DFT results

## NbTiGeSi3 in C2
PBE results
mean density of states in a window of roughly ±0.2 eV centred on EF: 0.274 states/eV per atom

## AlB2-type yttrium disilicide
WC results
mean density of states in a window of roughly ±0.2 eV centred on EF: 0.580 states/eV per atom
mean carrier speed at the Fermi energy: 6.996 10⁵ m/s

## moncheite (platinum ditelluride), biaxially strained by -2% in the (101̄0) plane
PBE+D3(BJ) results
mean density of states in a window of roughly ±0.2 eV centred on EF: 0.431 states/eV per atom
strain energy Es: 8.017 meV per atom
⟨σ∥⟩ (tension positive): -2.675 GPa

## trigonal NiAl₂ in P3̄m1, no. 164
PBEsol results
mean density of states in a window of roughly ±0.2 eV centred on EF: 0.416 states/eV per atom

## AsTe in P63/mmc, started as wurtzite
LDA results
remark: doubtful
mean density of states in a window of roughly ±0.2 eV centred on EF: 0.604 states/eV per atom

## MoCrGe2S2 in P2/m
LDA results
remark: not the ground state
mean density of states in a window of roughly ±0.2 eV centred on EF: 0.678 states/eV per atom
spin polarization ratio near the Fermi energy: 24.21 %
maximum local spin moment: 0.797 μB

## trigonal SnSi₄C₃Ge₂ in P3m1, no. 156
vdW-DF-cx results
mean density of states in a window of roughly ±0.2 eV centred on EF: 0.215 states/eV per atom

## TiWO5 in Amm2, +4.5% uniaxial strain along [001]
PBE results
remark: doubtful
mean density of states in a window of roughly ±0.2 eV centred on EF: 0.080 states/eV per atom

## MnFePtNi5 in Pmmm
PBEsol results
mean density of states in a window of roughly ±0.2 eV centred on EF: 0.735 states/eV per atom
spin polarization ratio near the Fermi energy: -39.64 %
maximum local spin moment: 3.401 μB

## orthorhombic SnSi₄CGe₄ in Imm2, no. 44
GFN1-xTB (tight binding) results
mean density of states in a window of roughly ±0.2 eV centred on EF: 0.100 states/eV per atom

## orthorhombic ordered TiSi₀.₅Ge₀.₅ in Pmmm, no. 47, biaxially strained by +1% in the (001) plane
LDA results
mean density of states in a window of roughly ±0.2 eV centred on EF: 0.556 states/eV per atom
⟨σ∥⟩ (tension positive): 2.225 GPa

## TaNb3N4 in R-3m, at 1.5 GPa
PBEsol results
mean density of states in a window of roughly ±0.2 eV centred on EF: 0.438 states/eV per atom

## mitrofanovite Pt₃Te₄ in R3̄m, no. 166
PBE results
mean density of states in a window of roughly ±0.2 eV centred on EF: 0.333 states/eV per atom

## orthorhombic MnCoPdCu in Pmm2, no. 25
PBE results
mean density of states in a window of roughly ±0.2 eV centred on EF: 0.796 states/eV per atom
mean carrier speed at the Fermi energy: 3.030 10⁵ m/s
spin polarization ratio near the Fermi energy: -60.88 %
maximum local spin moment: 3.506 μB

## trigonal TaWS₂Se₂ in P3m1, no. 156, biaxially strained by -1.2% in the (0001) plane
PBE results
mean density of states in a window of roughly ±0.2 eV centred on EF: 0.421 states/eV per atom

## cubic LiIrAl₂ in Fm3̄m, no. 225
PBEsol results
mean density of states in a window of roughly ±0.2 eV centred on EF: 0.383 states/eV per atom
mean carrier speed at the Fermi energy: 7.723 10⁵ m/s